trigonal Cd₂Mg₂S₃Te(112̄0) slab [P3m1, trigonal], 8.4 Å thick film by DFT-HSE06 → ionization potential 6.01 eV